First-principles data

At the DFT-PBEsol level, CsKH2I4 (space group I422) (remark: without LO-TO splitting) shows a highest zone-center phonon of 900 cm-1.
According to SCAN+rVV10, Br₃I (space group P1̄, #2) has a volume of 34 Å³/atom.
According to DFT-PBEsol, PtCuSbS2 (space group Cmc21) has a formation energy of -0.4 eV/atom.
According to DFT-PBEsol, the Ti-Ta-Ni-Au compound TiTaNiAu (space group P4mm, #99) has a density of states within about 0.2 eV of the Fermi level of 0.492 states/eV per atom, a mean Fermi velocity of 4.417 10⁵ m/s, a shear modulus (Hill average) of 82.73 GPa, a Young's modulus (Hill average) of 217.3 GPa, an elastic constant C11 of 265.4 GPa and an elastic constant C12 of 168.2 GPa.